First-principles data

PBEsol gives tetragonal ordered Hf0.5Zr0.5PtPd2 (P4/mmm, no. 123) a reflectance at 589 nm of 61.65 %, an optical constant n at 589 nm of 5.756, an absorption index k at 589 nm of 3.793, an optical constant n at 193 nm of 1.099 and an absorption index k at 193 nm of 2.042.
r²SCAN+rVV10 predicts that monoclinic ordered Ga0.5In1.5NSb (Pm, no. 6) has a reflectance at 589 nm of 57.81 %, an optical constant n at 589 nm of 2.531, an absorption index k at 589 nm of 3.395, an optical constant n at 193 nm of 1.251 and an absorption index k at 193 nm of 1.945.
HSE06+BSE predicts that PbZrF6 (Cmme) has a reflectance at 589 nm of 8.943 % and an optical constant n at 589 nm of 1.853.
r2SCAN predicts that monoclinic PbRhS (P21/c, no. 14) has a reflectance at 589 nm of 52.94 %, an optical constant n at 589 nm of 3.991, an absorption index k at 589 nm of 3.002, an optical constant n at 193 nm of 1.343 and an absorption index k at 193 nm of 1.827.
r2SCAN gives monoclinic HgCd5O6 (C2/m, no. 12) (+1.6% biaxial strain in the (001) plane) a reflectance at 589 nm of 21.79 %, an optical constant n at 589 nm of 2.640, an absorption index k at 589 nm of 0.502, an optical constant n at 193 nm of 1.884 and an absorption index k at 193 nm of 1.049.
HSE12s gives HfPtS3Te (P3m1) (+3% uniaxial strain along [0001]) (remark: doubtful: the result may have an error that comes from the set-up or the analysis) a reflectance at 589 nm of 43.44 %, an optical constant n at 589 nm of 4.309 and an absorption index k at 589 nm of 1.512.
PBEsol gives In4PBi2Sb (I-4) a reflectance at 589 nm of 41.50 %, an optical constant n at 589 nm of 3.532, an absorption index k at 589 nm of 1.901, an optical constant n at 193 nm of 0.723 and an absorption index k at 193 nm of 1.996.
PBEsol gives V3NbAl2N2 (P3m1) a reflectance at 589 nm of 50.74 %, an optical constant n at 589 nm of 4.189, an absorption index k at 589 nm of 2.663, an optical constant n at 193 nm of 1.708 and an absorption index k at 193 nm of 2.639.